Simulation summary

Crystal & Space group & Case & Method & Result \\
\hline
V$_{2}$O$_{5}$ & Cc & chlorine on the oxygen site ($\mathrm{Cl_{O}}$), 4a position with (x, y, z) = (0.52, 0.16, 0.02) & r²SCAN with HSE06 band edges & PL band width W(300 K) for hole capture by the 0 state 0.55 eV \\
In$_{2}$Se$_{3}$ & Cc & iron on the indium site ($\mathrm{Fe_{In}}$), 4a position with (x, y, z) = (0.03, 0.26, 0.5) & r²SCAN+rVV10 with HSE06 band edges & PL band width W(300 K) for hole capture by the -1 state 0.23 eV \\